Calculations on Rh2LiB2 (Fddd) with r2SCAN yield a formation energy of -0.36 eV/atom.